Cr2TeO6 [P42/mnm], at 300 K | r2SCAN+U | lattice thermal conductivity (k_L): 43 W/m·K | k_L (no isotope scattering): 44 W/m·K | lattice thermal conductivity at a grain size of 100 nm: 19 W/m·K | thermal diffusivity of the lattice: 15 mm²/s | volumetric heat capacity at constant volume: 2.77 MJ/(m³ K) | heat-capacity-weighted anharmonic phonon linewidth as a percentage of frequency: 0.53
Hf2ZrSe6 [C2/m] | HSE06 with spin–orbit coupling | 600 K intrinsic carrier concentration: 3.3e+16 cm^-3 | 900 K intrinsic carrier concentration: 8.4e+17 cm^-3